Simulation summary

Ti-site Li in B2 TiCo (1/16 substitution) was studied in MACE-MPA-0 (machine-learned potential), where its substitution energy equals 0.42 eV.